First-principles data

InGaTe2 [P-6m2] was studied in SevenNet-l3i5+D3(BJ) (machine-learned potential), where its single-crystal elastic constant C44 equals 6.86 GPa and its Voigt-Reuss-Hill Poisson ratio ν_VRH equals 0.325.

Within r2SCAN meta-GGA, Cu3Au-type Ni3Pt is found to have a single-crystal elastic constant C44 of 109.8 GPa, a highest spin moment of any atom of 0.826 μB, a Voigt-Reuss-Hill Poisson ratio ν_VRH of 0.319, a polycrystalline longitudinal elastic wave velocity vl of 5.203 km/s, a shear sound speed (polycrystalline) of 2.684 km/s and a Debye temperature from elastic constants of 391.9 K.